r2SCAN predicts that a free-standing 0.44 nm thick (100) film of OsSi (Pm-3m) (3 atomic layers, both faces Si-terminated, 300 K, current along [010], by projection on atomic spheres) has a share of the ballistic conductance (layer 1 from the top, Si) of 25.6 % and a share of the ballistic conductance (layer 2 from the top, Os) of 48.9 %.

r2SCAN+rVV10 gives Co substituting for Al at the coincidence interface of Al-terminated θ-CuAl2(001) with two sheets of graphene (most stable site, one solute atom per 1.08 nm², matched at 3:20 surface cells, rotated by 15°, graphene strained by 3.5% and -0.4%) (remark: an idealized interface, with no sites tried inside the graphene) a shortest Co-Al distance from the solute of 2.43 Å, a shortest Co-Cu distance from the solute of 2.54 Å, a Hirshfeld magnetic moment of the Co solute of 1.40 μB and a Voronoi volume of the Co solute of 14.1 Å³.

HSE06 gives a nearest-neighbor Mg_Al–Ga_Al pair in wurtzite aluminum nitride (P63mc) (charge 0, spin 1/2, about Cs symmetry, nucleus: Al with 4 N at 1.88 to 1.89 Å, 2.89 Å from the atom with the most spin) (remark: the isotropic part lacks core polarization) an isotropic ²⁷Al hyperfine coupling a of 4.28 MHz and an axial ²⁷Al hyperfine coupling b (A∥ = a + 2b) of 0.42 MHz.

optB88-vdW on rev-vdW-DF2 geometries gives an ordered monolayer of the carboxylic acid C9H18O2 (R-COOH → RCOO* + H*, R = octyl, H* on a surface anion) on clean rutile TiO2(110) slab (areal density 5.23 nm⁻², 2-molecule supercell) (remark: this kind of calculation missed its lab check; sensitive to the slab's thickness; such changes were mostly too negative; not every molecule is bonded to the surface; protons moved, so the layer isn't quite the equation's product) a change in work function on coating (the step in the vacuum level, with no band bending) of -1.99 eV.

r2SCAN predicts that Mg substituting for W at the (211) twin boundary in C11b WSi2 (one solute atom per 0.85 nm²) (remark: not checked against measurements) has a Rice-Wang change in the work of separation per solute atom (negative if embrittling) (solute left where the cleavage finds it) of -2.04 eV, a change in the work of separation per area (solute left where the cleavage finds it) of -0.38 J/m² and a free-surface segregation energy from a substitutional site in bulk WSi2 (negative if bound) (solute left where the cleavage finds it) of -3.18 eV.

HSE06 on r2SCAN geometries gives a Zn atom (bonded to 5 O; to 4 O without the defect; 2.63 Å from the defect) at interstitial H (charge +1; as a hydroxyl; nearest metals Ga at 2.4 Å, Ga at 2.4 Å, Zn at 2.6 Å, Zn at 2.7 Å and In at 2.8 Å) in amorphous phase of In-Ga-Zn-O with 1:2:1 cation stoichiometry (remark: such values missed their lab check; a learned potential made the glass) a quadrupole coupling C_Q of ⁶⁷Zn of -37.0 MHz.

r2SCAN+rVV10 predicts that the reaction Na-O + H2 → Na-H + H-O of one molecule with one Na-O bond in Na2Si2O5 in non-crystalline form (search over bonds of this kind, lowest result) (remark: barely checked against measurements; a learned potential made the glass; probably about 0.2 eV too low, to judge by coupled cluster on molecules; the search is unsure in glasses with a metal; the attacked bond doesn't fully break) has a transition-state energy (relative to the free gas and the empty glass) of 0.90 eV.

r2SCAN+rVV10 predicts that the reaction Si-N + H2 → Si-H + H-N of one molecule with one Si-N bond in Hf2Si2O5N2 in non-crystalline form (at one 1.78 Å bond picked for a low product, with the attacked Si bonded to 3 O and 1 N, and the leaving N to 3 Si at angles of 116° and 120° to the bond, in the product) (remark: a learned potential made the glass) has a distance from the attacked Si to the leaving N of 3.24 Å, a distance from the attacked Si to the molecule's attacking H of 1.45 Å, a distance from the molecule's attacking H to the transferred H of 2.19 Å and a distance from the leaving N to the transferred H of 1.02 Å.

r2SCAN gives an In atom (bonded to 5 O; 3.88 Å from the defect) at an O vacancy (charge 0; the missing O was bonded to 3 In; nearest metals In at 1.5 Å, In at 1.9 Å, In at 2.7 Å, In at 2.8 Å and Zn at 2.9 Å) in amorphous In-Zn-O with In:Zn = 5:1 (remark: not checked against measurements; a learned potential made the glass; with the core hole its sign may differ) an initial-state In 1s binding-energy shift (relative to its element's mean in the defect-free film) of 0.01 eV and an initial-state In 1s binding-energy shift (relative to the same atom without the defect) of 0.31 eV.

r2SCAN+rVV10 on r2SCAN geometries gives one impact of a neutral 25 eV Xe atom on initially adsorbate-free p(2×2) asymmetric-dimer Si(100) slab with Cl added at an areal density of 10.2 nm⁻² (θ = 0°, impact point 0.1 Å from the uppermost Si atom, impact parameter 1.85 Å to an Cl at +1.0 Å and 0.10 Å to an Si at 0 Å relative to the top, T_s = 0 K) (remark: not checked against measurements; one trajectory, not a mean) a lasting energy change (of the relaxed slab and whatever left it, at rest, over the untouched slab and the free projectile) of 2.77 eV.

BEEF-vdW on rev-vdW-DF2 geometries gives an ordered monolayer of the carboxylic acid C19H38O2 (R-COOH → RCOO* + ½ H2, R = octadecyl) on bare Al(111) substrate (areal density 3.63 nm⁻², 1-molecule supercell) (remark: this kind of calculation missed its lab check; such changes were mostly too negative; a thicker slab binds a little more weakly) a change in work function on coating of -1.60 eV.

LDA on r2SCAN+rVV10 geometries gives the 6-cation-layer unsupported (101) slab of anatase TiO2 (space group I41/amd) (2×1 cell, bare faces, 1 barium in place of titanium and 1 oxygen vacancy per 39 Å² cell, dopants in the middle layers) (remark: not checked against measurements) a solution energy (taking up rock-salt BaO and giving off rutile TiO2) of 0.961 eV per Ba and a magnitude of the change on doping in the vacuum-level step of 0.38 eV.

r2SCAN+rVV10 predicts that the reaction Ge-O + HBr → Ge-Br + H-O of one molecule with one Ge-O bond in GeO2 in non-crystalline form (final state, r(Ge–O) = 1.74 Å before reaction, one bond chosen for a low product energy, attacked GeO_4, leaving OGe_2, angle to the bond 136°) (remark: a learned potential made the glass; the attacked bond doesn't fully break) has a distance from the attacked Ge to the leaving O of 2.07 Å, a distance from the attacked Ge to the molecule's Br of 2.30 Å, a distance from the molecule's Br to the transferred H of 3.73 Å and a distance from the leaving O to the transferred H of 0.99 Å.

HSE06 gives the Ce_Ta defect in anosovite-type tantalum(V) nitride (substitutional on Wyckoff letter c (multiplicity 4), nitrogen coordination number 6, mean neighbour distance 2.08 Å) (remark: this charge state isn't settled) a distance from the Ce atom to its nearest neighbour, N (charge +3) of 2.25 Å, a displacement of the Ce atom from the lattice site (charge +3) of 0.27 Å, a distance from the Ce atom to its nearest neighbour, N (charge +2) of 2.25 Å, a displacement of the Ce atom from the lattice site (charge +2) of 0.25 Å, a distance from the Ce atom to its nearest neighbour, N (charge -1) of 2.16 Å and a displacement of the Ce atom from the lattice site (charge -1) of 0.07 Å.

HSE06 predicts that a nearest-neighbor V_C–S_C pair in 4H-silicon carbide (P63mc) (first defect on the hexagonal (h) and second on the cubic (k) C site, net magnetic moment 0 μB when the charge is +2 and 1 μB when it is +1) (remark: such values missed their lab check) has an emission width at 0 K (electron capture at charge +2) of 0.36 eV and an emission width at 0 K (hole capture at charge +1) of 0.36 eV.

DD-r2SCAN predicts that vanadium (V, which isn't a vacancy) on Hf's site in HfSiO4 (I41/amd) (in its lowest form at each charge) (remark: not checked against measurements) has a transition level above valence band (0/-1) of 2.93 eV, a pressure coefficient of the transition level's height above the valence band (0/-1) of 35 meV/GPa and a pressure coefficient of the transition level's depth below the conduction band (0/-1) of -11 meV/GPa.